DFT (r2SCAN) run on Ca4Zn3Sn (space group R-3m), Au substituting for Zn (8-fold site), 1 in 12 finished: substitution energy E_sub = -1.17 eV
DFT (r2SCAN) run on stannite Cu2CdGeTe4, Ni atom occupying a Cd lattice site, 1 out of 4 finished: substitution energy E_sub = 1.06 eV
DFT-PBEsol run on Sc4InS2 (space group P2_1/m, #11), I atom occupying a S lattice site, 1 out of 8 finished: substitution energy E_sub = 3.33 eV
DFT-PBEsol run on Sr3IrN3 (space group P6_3/m, #176), O atom occupying a N lattice site, 1 out of 12 finished: substitution energy E_sub = -2.70 eV
DFT (r2SCAN) run on CdIn2O4 (space group I41/amd), Ca substituting for Cd, 1 in 4 finished: substitution energy E_sub = -3.90 eV
MACE-MPA-0 (machine-learned potential) run on MgCr3VS8 (space group R3m, #160), Sn atom occupying a Cr lattice site, 1 out of 6 finished: substitution energy E_sub = 0.71 eV
r2SCAN+rVV10 run on beta-V2O5 (space group P21/m), Pb substituting for V (4-fold site), 1 in 8 finished: substitution energy E_sub = 7.59 eV
r2SCAN+SOC run on La4CuO7 (space group C2/m, #12), Hf atom occupying a La lattice site (8-fold site), 1 out of 12 (remark: doubtful: it includes the strain energy of another functional's geometry) finished: substitution energy E_sub = 0.13 eV
DFT (r2SCAN) run on A15 V3Pt, Ga atom occupying a Pt lattice site, 1 out of 8 finished: substitution energy E_sub = 0.55 eV
DFT (r2SCAN) run on Ba6PtS5 (space group C2/m, #12), Cl atom occupying a S lattice site (site 3 of 3), 1 out of 15 finished: substitution energy E_sub = 0.39 eV
hybrid DFT (HSE06) run on Y4AsSb3 (space group Cmmm), Si substituting for As, 1 in 4 (remark: doubtful: it includes the strain energy of another functional's geometry) finished: substitution energy E_sub = 2.44 eV
hybrid DFT (HSE06) run on MgZn2WO6 (space group R3, #146), Cu atom occupying a Zn lattice site (3-fold site), 1 out of 8 (remark: doubtful: it includes the strain energy of another functional's geometry) finished: substitution energy E_sub = 2.14 eV
hybrid DFT (HSE06) run on SrTiP2O8 (space group C2/c), Si substituting for P, 1 in 8 finished: substitution energy E_sub = 1.72 eV
hybrid DFT (HSE06) run on Y8Ge5Te (space group I-4), Pb substituting for Ge (site 1 of 2), 1 in 10 finished: substitution energy E_sub = 0.78 eV
DFT (r2SCAN) run on Ba2Al7Ge (space group P-4m2, #115), Si atom occupying an Al lattice site (site 3 of 5), 1 out of 28 finished: substitution energy E_sub = -0.05 eV
hybrid DFT (HSE06) run on Zr2Ni2Ag (space group P4/mbm, #127), Co atom occupying a Ni lattice site, 1 out of 12 (remark: doubtful: it includes the strain energy of another functional's geometry) finished: substitution energy E_sub = 0.84 eV